DFT results

We ran r²SCAN+D4 on the (10-10) surface plane of hexagonal CdTe (11.9 Å thin film) and found that its electron affinity χ is 3.88 eV. Experimentally, CdTe (cubic, F-43m) has an electron affinity of 4.28 eV.
When titanium iron nitride (TiFe3N) (space group #221) is calculated with MACE-MPA-0 (machine-learned potential), the volume per atom is 10.7 Å^3/atom.
We ran HSE06@PBE on a sheet of BiSbTe3 (space group #160) (2L) and found that its theoretical bandgap is 0.69 eV.
When the (010) surface plane of FeB-type TiSi (5.4 Å thin film) is calculated with DFT (PBEsol), the surface energy γ is 2.17 J m-2.
We ran DFT (PBEsol) on cobalt palladium silicide (Co3PdSi4) (space group #146) and found that its unit-cell parameter a is 6.322 Å and its unit cell dimension c is 7.874 Å.
We ran DFT (PBE) on Au incorporated on the Cd sublattice (AuCd) in cadmium zinc sulfide (CdZn2S3) (space group #119) (1 out of 5) (remark: doubtful: the moment doesn't fit the electron count, so bands are partly filled on this k-mesh) and found that its total magnetic moment per cell is 0.853 Bohr magnetons and its maximum spin magnetic moment on a single atom is 0.207 Bohr magnetons.
When manganese gallium aluminum germanide (Mn2GaAl2Ge) (space group #99) is calculated with DFT (PBE), the unit-cell parameter a is 3.873 Å and the unit cell dimension c is 6.031 Å.
We ran DFT (PBEsol) on the (100) surface plane of HfSi4C5 (space group #82) (10.6 Å thin film) and found that its IP is 5.09 eV.
We ran DFT (PBEsol) on In2AlSb2As (space group #156) and found that its E_f is -0.12 eV atom⁻¹.
We ran DFT (r2SCAN) on neutral interstitial Gd (Gd_{i}) in NaCl-type GdSb (32-atom cell, Sb-rich growth conditions) (remark: doubtful: it includes the strain energy of another functional's geometry) and found that its formation enthalpy is 6.85 eV.
We ran PW91 on the (100) surface plane of Ga3NAs2 (space group #44) (7.5 Å thin film) and found that its electron affinity χ is 3.83 eV.
When CrGe2Se2S (space group #71) is calculated with DFT (PBEsol) (remark: doubtful: the cell and its end members may not have kept one structure), the energy relative to the composition-weighted average of CrGe2Se3 and CrGe2S3 in their Immm forms is 14.66 meV per atom.